Crystal; Case; Theory; Remark; Activation barrier relative to the adsorbed state [eV]; Relative energy of the transition state (zero = separated reactants) [eV]; Reverse activation barrier measured from the adsorbed final state [eV]; Overall reaction barrier, maximum energy rise from any state to a subsequent state, including product desorption [eV]
hydroxylated α-cristobalite SiO2(101) with 4.9 single silanols per nm²; "reaction O-Mn(iPr-amd)* + N2H4 → O-Mn(NHNH2)* + HiPr-amd (co-reactant's ligand exchange; following O-H* + Mn(iPr-amd)2 → O-Mn(iPr-amd)* + HiPr-amd; the grafted Mn is bonded to one O and one OH of the surface; iPr-amd = N,N'-diisopropylacetamidinato), lateral cell area of 1.63 nm²"; HSE06-D3(BJ)//r2SCAN+rVV10; "r2SCAN+rVV10 missed its lab check on barriers; a barrierless path may exist; a lower path may exist"; 0.77; -0.37; 0.12; 2.00